Calculated properties

r2SCANh predicts that orthorhombic Br4 K1 Tl1 (Pnna, orthorhombic) has a net magnetic moment μ of 0.00 μB per atom. HSE06+D3 gives orthorhombic Ba2 O5 Se1 (Pnma, orthorhombic) a net magnetic moment μ of 0.00 μB per atom. r2SCAN predicts that hexagonal B1 Ge3 V5 (P63/mcm, hexagonal) has a net magnetic moment μ of 0.00 μB per atom. r2SCAN predicts that antiperovskite Ho3InN (remark: 4f moments left out) has a net magnetic moment μ of 0.00 μB per atom. r2SCAN predicts that orthorhombic Ag1 Ca3 Sn3 (Imm2, orthorhombic) has a net magnetic moment μ of 0.00 μB per atom. r2SCAN+rVV10 predicts that rhombohedral Bi1 Nd2 Sb1 (R-3m, rhombohedral) (remark: 4f moments left out) has a net magnetic moment μ of 0.00 μB per atom. HSE06 predicts that ilmenite zinc metastannate has a net magnetic moment μ of 0.00 μB per atom. r2SCAN+rVV10 predicts that monoclinic P1 Sb3 Sn2 Zn2 (C2, monoclinic) has a net magnetic moment μ of 0.00 μB per atom. r2SCAN+rVV10 predicts that rhombohedral In1 Sb1 Te2 (R3m, rhombohedral) has a net magnetic moment μ of 0.00 μB per atom. r2SCAN gives La2Pd3Si (R-3m) a net magnetic moment μ of 0.00 μB per atom. HSE06 gives zinc-blende cadmium selenide a net magnetic moment μ of 0.00 μB per atom. r2SCAN+U predicts that cubic F6 Ti1 Zr1 (Fm-3m, cubic) has a net magnetic moment μ of 0.00 μB per atom. r2SCAN+rVV10 predicts that tetragonal As4 Cd1 Ga4 S1 (I-4, tetragonal) has a net magnetic moment μ of 0.00 μB per atom. r2SCAN gives hexagonal Al2 Ca1 Ni3 (P6/mmm, hexagonal) a net magnetic moment μ of 0.00 μB per atom. HSE06 predicts that BaSnO2 (P21/c) has a net magnetic moment μ of 0.00 μB per atom. r2SCAN+rVV10 gives hexagonal Ni2 Si1 Sr1 (P63/mmc, hexagonal) a net magnetic moment μ of 0.00 μB per atom. r2SCAN predicts that tetragonal Ba4 In2 N1 (I41/amd, tetragonal) (remark: the magnetic order is undecided) has a net magnetic moment μ of 0.11 μB per atom. r2SCAN gives orthorhombic B2 Hf1 Ta1 (Amm2, orthorhombic) a net magnetic moment μ of 0.00 μB per atom. r2SCAN gives tetragonal Ba2 La1 O6 W1 (P4/mnc, tetragonal) (remark: the magnetic order is undecided) a net magnetic moment μ of 0.00 μB per atom. r2SCAN gives Zr6N (P-31m) a net magnetic moment μ of 0.00 μB per atom. r2SCAN+rVV10 predicts that trigonal Ag1 Br6 Rb2 Rh1 (P-3m1, trigonal) has a net magnetic moment μ of 0.00 μB per atom. r2SCAN gives marcasite-type ruthenium ditelluride a net magnetic moment μ of 0.00 μB per atom. optB86b-vdW gives orthorhombic Mg2 Pd1 Sr1 (Cmcm, orthorhombic) a net magnetic moment μ of 0.00 μB per atom. r2SCAN+rVV10 predicts that orthorhombic Cd1 O5 Ti2 (Cmcm, orthorhombic) has a net magnetic moment μ of 0.00 μB per atom.